Computed values

cubic yttrium(III) oxide, vacancy-N pair (v_O–N_O), q = +1; r2SCAN (remark: such values missed their lab check, which had only other elements); initial-state Y 3d binding-energy shift from the perfect crystal (one atom 1.8 Å from the defect's centre): -0.17 eV; initial-state Y 3d binding-energy shift from the perfect crystal (mean over 2 atoms 3.0 Å from the defect's centre): -0.11 eV; initial-state Y 3d binding-energy shift from the perfect crystal (mean over 2 atoms 3.1 Å from the defect's centre): 0.54 eV; initial-state Y 3d binding-energy shift from the perfect crystal (one atom 3.8 Å from the defect's centre, the lower in value of 2 sorts there): 0.15 eV; initial-state Y 3d binding-energy shift from the perfect crystal (one atom 3.8 Å from the defect's centre, the higher in value of 2 sorts there): 0.37 eV